Computed values

- dissociation of adsorbed Rh(hfac)(CO)2 into adsorbed Rh(hfac)(CO) and adsorbed CO on Rh(211) carrying 5.6 preadsorbed O atoms per nm², 1.78 nm² cell, hfac: hexafluoroacetylacetonate: optB88-vdW//rev-vdW-DF2 (remark: the same calculation in rev-vdW-DF2 missed its lab check on clean surfaces' barriers; it binds differently on the clean surface) energy of the transition state less that on the clean surface, both relative to the gas 1.75 eV
- the reaction SiH3N(CH3)2* → N(CH3)2* + SiH3* on Si-terminated IrSi(011) (axes b < a < c) precovered with 7.6 Cl per nm², 1.57 nm² cell: rev-vdW-DF2 (remark: this method missed its lab check on clean surfaces' barriers; the layer rearranges into a higher form than its reference, and a lower one may exist; it binds differently on the clean surface; the clean surface's value is doubtful) energy of the transition state less that on the clean surface, both relative to the gas 2.74 eV
- reaction Rh(CH2CHCH2)(CO)2* → Rh(CO)2* + CH2CHCH2* on Si-terminated MnP-type RhSi(011) (axes b < a < c) precovered with 7.6 I per nm², 1.58 nm² of surface per periodic cell: rev-vdW-DF2 (remark: this method missed its lab check on clean surfaces' barriers; the surface itself rearranges; the layer rearranges into a higher form than its reference, and a lower one may exist; only an estimate, as no saddle converged; it binds differently on the clean surface) energy of the transition state less that on the clean surface, both relative to the gas 4.40 eV
- HCOOH* → HCOO* + H* on EtCp-precovered Ir(111) (1.9 EtCp/nm²), 1.61 nm² of surface per periodic cell: optB88-vdW//rev-vdW-DF2 (remark: the same calculation in rev-vdW-DF2 missed its lab check on clean surfaces' barriers; it binds differently on the clean surface; the clean surface's cell may differ in width) energy of the transition state less that on the clean surface, both relative to the gas -0.10 eV
- the reaction SiH3N(CH3)2* → SiH2N(CH3)2* + H* on Si-terminated tetragonal MoSi2(112) precovered with 8.1 CO per nm², 1.24 nm² cell: RPBE//rev-vdW-DF2 (remark: the layer has a lower arrangement that the search missed; the surface itself rearranges; counts from the reactant's rearranged layer; the top may be too high, as its layer is in a higher form than the reactant's; may include a further rebuilding of the surface; only an estimate, as no saddle converged; it binds differently on the clean surface) energy of the transition state less that on the clean surface, both relative to the gas 1.05 eV
- elementary step CH3CH2I* ⟶ C2H5* + I* on a Ru(0001) surface precovered with 2,4-dimethylpentadienyl (C7H11) at 1.3 nm⁻², 1.59 nm² cell, dmpd: 2,4-dimethylpentadienyl: rev-vdW-DF2 (remark: this method missed its lab check on clean surfaces' barriers; the clean surface's cell may differ in width; further bonds break past the saddle) energy of the transition state less that on the clean surface, both relative to the gas 0.22 eV
- step SiH4* + Cl* → SiH3* + HCl* on Si-terminated CoSi2(111) at a pre-existing Cl coverage of 9.9 per nm², 1.12 nm² of surface per periodic cell: RPBE//rev-vdW-DF2 (remark: the layer has a lower arrangement that the search missed; the barrier may be too high, as the path starts above the reactants' lowest state; the surface itself rearranges; the layer rearranges into a higher form than its reference, and a lower one may exist; may include a further rebuilding of the surface; the clean surface's value is doubtful) energy of the transition state less that on the clean surface, both relative to the gas 3.87 eV
- Si2H6(a) → SiH3SiH2(a) + H(a) on Si-terminated Mo3Si(110) predosed to a coverage of 17.0 O atoms/nm², 1.35 nm² of surface per periodic cell: r²SCAN+rVV10//rev-vdW-DF2 (remark: the same calculation in rev-vdW-DF2 missed its lab check on clean surfaces' barriers; the layer has a lower arrangement that the search missed; the barrier may be too high, as the path starts above the reactants' lowest state; the surface itself rearranges; counts from the reactant's rearranged layer; the top may be too high, as its layer is in a higher form than the reactant's; the search may have missed a lower arrangement of the layer; may include a further rebuilding of the surface; it binds differently on the clean surface) energy of the transition state less that on the clean surface, both relative to the gas 5.46 eV
- the reaction AlH3(N(CH3)3)* → AlH3* + N(CH3)3* on Al-terminated RuAl(100) precovered with 2.5 (EtCp) per nm², 1.61 nm² cell: r²SCAN+rVV10//rev-vdW-DF2 (remark: the same calculation in rev-vdW-DF2 missed its lab check on clean surfaces' barriers; the barrier may be too high, as the path starts above the reactants' lowest state; the layer rearranges into a higher form than its reference, and a lower one may exist; the search may have missed a lower arrangement of the layer; only an estimate, as no saddle converged; the clean surface's cell may differ in width) energy of the transition state less that on the clean surface, both relative to the gas 0.26 eV
- Si2Cl6* → 2 SiCl3* at the Ni/Si-terminated NiSi(111) surface covered beforehand by 6.9 CO per square nanometre, 1.16 nm² of surface per periodic cell: RPBE//rev-vdW-DF2 (remark: the surface itself rearranges; only an estimate, as no saddle converged; the clean surface's value is doubtful; it binds differently on the clean surface) energy of the transition state less that on the clean surface, both relative to the gas 3.05 eV
- the reaction SiHCl3* → SiHCl2* + Cl* on Co/Si-terminated CoSi(100) precovered with 1.3 iPr-amd per nm², 1.56 nm² cell, iPr-amd: N,N'-diisopropylacetamidinate: RPBE//rev-vdW-DF2 (remark: the saddle is mainly another motion than the bond's breaking; it binds differently on the clean surface; the clean surface's cell may differ in width) energy of the transition state less that on the clean surface, both relative to the gas 1.18 eV
- HCOOH* → HCOO* + H* on EtCp-precovered Mo(110) (2.3 EtCp/nm²), 1.75 nm² of surface per periodic cell: r²SCAN+rVV10//rev-vdW-DF2 (remark: the same calculation in rev-vdW-DF2 missed its lab check on clean surfaces' barriers; the clean surface's cell may differ in width) energy of the transition state less that on the clean surface, both relative to the gas 0.03 eV
- reaction TiCpCl3* → Ti(cyclo[CCHCHCHCH])Cl3* + H* on Al-terminated Al3Ti(110) precovered with 17.1 H per nm², 1.4 nm² of surface per periodic cell: optB88-vdW//rev-vdW-DF2 (remark: the same calculation in rev-vdW-DF2 missed its lab check on clean surfaces' barriers; the surface itself rearranges; the layer rearranges into a higher form than its reference, and a lower one may exist; the search may have missed a lower arrangement of the layer) energy of the transition state less that on the clean surface, both relative to the gas -0.09 eV
- TiBr4* dissociation to TiBr3* + Br* over H-precovered (17.6 nm⁻²), Si-terminated C54-TiSi2(111), 1.36 nm² of surface per periodic cell: rev-vdW-DF2 (remark: this method missed its lab check on clean surfaces' barriers; the layer has a lower arrangement that the search missed; the surface itself rearranges; the search may have missed a lower arrangement of the layer; may include a further rebuilding of the surface; it binds differently on the clean surface) energy of the transition state less that on the clean surface, both relative to the gas 1.08 eV
- dissociation of Si2H6* into SiH3SiH2* and H* on the Si-terminated NiSi2(111) surface precovered with 15.6 Si atoms/nm², 1.15 nm² of surface per periodic cell: rev-vdW-DF2 (remark: this method missed its lab check on clean surfaces' barriers; it binds differently on the clean surface) energy of the transition state less that on the clean surface, both relative to the gas 0.20 eV
- Si3H8* dissociation to SiH3SiHSiH3* + H* on the (10-12) face of Si-terminated TaSi2 carrying 7.9 CH3 per nm², 1.53 nm² of surface per periodic cell: rev-vdW-DF2 (remark: this method missed its lab check on clean surfaces' barriers; the layer has a lower arrangement that the search missed; the saddle has no imaginary mode on a rigid slab; the surface itself rearranges; counts from the reactant's rearranged layer; the top may be too high, as its layer is in a higher form than the reactant's; the saddle is mainly another motion than the bond's breaking; it binds differently on the clean surface; further bonds break past the saddle) energy of the transition state less that on the clean surface, both relative to the gas 2.05 eV
- reaction RuCl4* + H* → RuCl3* + HCl* on Ru/Si-terminated CsCl-type RuSi(110) precovered with 12.3 H per nm², 0.97 nm² of surface per periodic cell: r²SCAN+rVV10//rev-vdW-DF2 (remark: the same calculation in rev-vdW-DF2 missed its lab check on clean surfaces' barriers; the clean surface's value is doubtful) energy of the transition state less that on the clean surface, both relative to the gas 2.06 eV
- SiHCl3* dissociating to SiCl3* and H* on δ-Ni2Si(100) (b < a < c), Ni-terminated and precovered with 22.9 Ni/nm², 1.05 nm² of surface per periodic cell: r²SCAN+rVV10//rev-vdW-DF2 (remark: the same calculation in rev-vdW-DF2 missed its lab check on clean surfaces' barriers; may include the slab's own magnetism; the saddle is mainly another motion than the bond's breaking; it binds differently on the clean surface) energy of the transition state less that on the clean surface, both relative to the gas 0.67 eV
- reaction ScCp2Cl* → Sc(cyclo[CCHCHCHCH])CpCl* + H* on Al/Sc-terminated Al3Sc(111) precovered with 5.4 C2H5 per nm², 2.03 nm² of surface per periodic cell: rev-vdW-DF2 (remark: this method missed its lab check on clean surfaces' barriers; the barrier may be too high, as the path starts above the reactants' lowest state; it binds differently on the clean surface) energy of the transition state less that on the clean surface, both relative to the gas 2.19 eV
- reaction AlI3* → AlI2* + I* on Al-terminated θ-CuAl2(001) precovered with 2.2 dmap per nm², 1.83 nm² cell, dmap: 1-dimethylamino-2-propoxide: r²SCAN+rVV10//rev-vdW-DF2 (remark: the same calculation in rev-vdW-DF2 missed its lab check on clean surfaces' barriers; the surface itself rearranges; the clean surface's cell may differ in width; the clean surface's value is doubtful) energy of the transition state less that on the clean surface, both relative to the gas -0.10 eV
- Si3H8(a) → SiH3SiHSiH3(a) + H(a) on Si-terminated NbSi2(10-12) predosed to a coverage of 16.3 F atoms/nm², 1.53 nm² of surface per periodic cell: optB88-vdW//rev-vdW-DF2 (remark: the same calculation in rev-vdW-DF2 missed its lab check on clean surfaces' barriers; the layer has a lower arrangement that the search missed; the surface itself rearranges; counts from the reactant's rearranged layer; may include a further rebuilding of the surface; it binds differently on the clean surface) energy of the transition state less that on the clean surface, both relative to the gas 1.31 eV